FePd2PtNi4 (space group P2/m) / DFT (PBEsol) (remark: doubtful: it relaxed to a cell whose proportions differ from the given one's by over 8%) / volume 12 Å³ per atom
Pt<sub>3</sub>Fe<sub>3</sub>Mn<sub>2</sub> (space group R-3m) / r2SCAN meta-GGA (remark: not the ground state) / formation energy -0.2 eV per atom
SrBa<sub>2</sub>Li<sub>3</sub>AsSb<sub>2</sub> (space group Amm2) / DFT (PBEsol) / electron effective mass 0.32 electron masses
SnNi<sub>2</sub>La<sub>2</sub>SiAs<sub>2</sub> (space group P4mm), +1% biaxial strain in (001), no Poisson relaxation / r2SCAN meta-GGA / density of states within about 0.2 eV of the Fermi level 0.576 states/eV per atom / energy relative to the unstrained cell 2.659 meV/atom / mean in-plane stress, positive in tension 1.889 GPa